Within transition-state theory on optB88-vdW//r2SCAN+rVV10, the reaction HfCl4 → HfCl3* + Cl* at a full inhibitor layer of ethanethiol (bound by EtSH + OH* → C2H5S* + H2O; 3.3 per nm²) on a-HfO2 with a surface OH coverage of 6.7 per nm² (1.19 nm² cell, gas at 10 Pa) (remark: not checked against measurements; from a constrained structure, not a true saddle; one patch of a glass that a learned potential made; the product can fall back, so it assumes a further step that takes 1 s; the top may be a constrained point on the way into the layer; with estimated vibrations) is found to have a log10 of the site-normalized net reaction rate in s⁻¹ at 150 °C, with competing channels neglected of -2.9, a log10 of the site-normalized net reaction rate in s⁻¹ at 250 °C, with competing channels neglected of -3.3 and a log10 of the site-normalized net reaction rate in s⁻¹ at 350 °C, with competing channels neglected of -4.9.
A surface In atom (bonded to 5 O, and to N of the adsorbate; 0.7 Å below the adsorbate-free surface's top heavy atom; one of 2 alike) beside the adsorbed product of the step SiMe3(NMe2) → SiMe3* + NMe2* on clean In2O3(111) (bixbyite, space group Ia-3) (coverage 0.56 per nm²) was studied in HSE06 ΔSCF on r2SCAN+rVV10 geometries (remark: its lab check passed, but had no case like this; the product may have lower forms), where its In 3d5/2 binding energy shift relative to the substrate peak equals -0.30 eV.